RPBE//rev-vdW-DF2 gives CH₃CH₂OH* → CH₂CH₂OH* + H* on EtCp-precovered Ru(0001) (1.9 EtCp/nm²) (periodic surface cell of 1.59 square nanometres) (remark: any barrier to entering the layer is left out) a saddle-point energy with respect to the gaseous reactant of 1.96 eV.
optB88-vdW//rev-vdW-DF2 predicts that the reaction MoCp(CO)2(NO)* → MoCp(CO)2* + NO* on Mo(110) precovered with 1.1 (Cp) per nm² (periodic surface cell of 1.75 square nanometres) (remark: the same calculation in rev-vdW-DF2 missed its lab check on clean surfaces' barriers; only an estimate, as no saddle converged) has a saddle-point energy with respect to the gaseous reactant of -5.51 eV.